We ran r2SCAN on the (101) monoclinic OsTiBiO₆ surface (P2₁) and found that its surface energy is 0.95 J/m2.
When hexagonal RuMn₃Sc₂ (P6₃/mmc) (double counting: fixed, bands: r2scan, kelvin: 600) is calculated with r2SCAN+DMFT at 600 K with a fixed double counting, paramagnetic, the paramagnet's gap by DMFT is 0.0 eV and the largest instantaneous local moment along one axis by DMFT is 2.52 μB.
We ran r2SCAN on hexagonal Al₄GeC₂ (P6₃/mmc) and found that its volume is 14.3 Å³/atom.
When MnP-type NiSi (Pnma) is calculated with r2SCAN, the formation energy is -0.47 eV/atom. Experiment gives NiSi (Pnma) a formation enthalpy of -20.6 kcal/mol (298 K).
We ran DFT (HSE06) on triclinic NbNa₄O₅ (P1̄) (start: HSE06) and found that its band gap of the HSE06 run from which G0W0 starts is 2.42 eV.
When tetragonal Al₂GaMnTi₄ (P4/mmm) is calculated with r2SCAN, the calculated band gap is 0.00 eV.
When cubic AlRe₂Ta (Fm3̄m) is calculated with r2SCAN, the formation energy is -0.29 eV/atom.
When RbTlBr4 (I41/a) is calculated with r2SCAN+rVV10, the density is 4.54 g/cm³, the energy above competing phases is 7 meV/atom and the cohesive energy is 2.60 eV/atom.
We ran r2SCAN on Sc7HfO4N4 (Cmmm) and found that its density is 5.68 g/cm³, its energy above competing phases is 31 meV/atom, its cohesive energy is 6.79 eV/atom and its states at Fermi level is 0.29 per eV per atom.
We ran r2SCAN+U on Cr2Si5O12 (Cmmm) and found that its magnetic moment is 0.00 μB/atom.
When monoclinic TaFe₃Se₅ (Pm) is calculated with r2SCAN+rVV10, the magnetic moment is 0.00 μB/atom.
When hexagonal CuAgY₂O₄ (P6̄m2) is calculated with r2SCAN, the density is 5.39 g/cm³, the energy above competing phases is 76 meV/atom and the cohesive energy is 5.83 eV/atom.
We ran r2SCAN+rVV10 on Nb2SeO6 (Cmm2) and found that its calculated band gap is 0.11 eV.
When Mg3(PO4)2·8H2O (C2/m) is calculated with HSE06, the calculated least direct gap is 7.08 eV.
When cubic PdMn₂ (Fd3̄m) is calculated with r2SCAN, the volume is 14.7 Å³/atom.
We ran r2SCAN on the (022̄1) rhombohedral MnTiH surface (R3) and found that its surface energy is 1.60 J/m2.
When BaTe (Cmcm) is calculated with r2SCAN+rVV10, the density is 5.46 g/cm³, the energy above competing phases is 105 meV/atom and the cohesive energy is 4.36 eV/atom. When BaTe (Fm-3m) is measured, the cohesive energy is 707 kJ/mol (heats of formation). When BaTe (phase not stated) is measured, the density is 5.13 g/cm³ (cubic).
We ran r2SCAN+U+rVV10 on monoclinic MoW₂O₇ (P2₁/c) and found that its volume is 11.8 Å³/atom.
We ran r2SCAN+rVV10 on monoclinic KWO₆N (P2₁) (non-spin-polarized) and found that its volume is 13.5 Å³/atom.
We ran r2SCAN on cubic trimanganese silicide (Mn₃Si) (Pm3̄n) (remark: the magnetic order is undecided) and found that its magnetic moment is 0.00 μB/atom.
When orthorhombic VTi₂Li₂N₅ (Ama2) is calculated with r2SCAN, the volume is 9.6 Å³/atom.
We ran r2SCAN+rVV10 on the (010) monoclinic Zn₂CdTeSe₂ surface (Cc) and found that its surface energy is 0.43 J/m2.
We ran r2SCAN on hexagonal Y₃N (P6₃/mcm) and found that its volume is 25.0 Å³/atom.
We ran r2SCAN+rVV10 on Bi8Te7 (C2/m) and found that its volume is 34.9 Å³/atom.